First-principles data

YSc$_2$InN$_4$ (I4/mmm), uniaxially strained by +2% along [110] / r2SCAN meta-GGA / a: 4.716 Å / unit-cell edge length c: 9.205 Å / theoretical density: 5.673 g/cm^3 / mean NN distance: 2.298 Å / minimum distance from Sc to its nearest neighbors: 2.301 Å / longest Sc–neighbour distance in the first coordination sphere: 2.358 Å